DFT results

[r2SCAN meta-GGA] Ba4Nb2O9 in P-6: bulk elastic modulus = 81 GPa
[r2SCAN meta-GGA] KGd2AgS4 in Cmcm: bulk elastic modulus = 51 GPa
[r2SCAN+U] Ba3FeNb2O9 in C2/m: bulk elastic modulus = 144 GPa
[r2SCAN meta-GGA] GeS2 in Fd-3m: bulk elastic modulus = 60 GPa; vs experiment: GeS2 (amorphous): bulk modulus 13.5 GPa
[r2SCAN meta-GGA] Ta6Co7 μ phase: bulk elastic modulus = 211 GPa
[r2SCAN meta-GGA] ScAu3 in Pmmn: bulk elastic modulus = 135 GPa
[r2SCAN meta-GGA] Mg2TeO5 in Cmcm: bulk elastic modulus = 132 GPa
[r2SCAN meta-GGA] TbZrB4 in P6/mmm: bulk elastic modulus = 203 GPa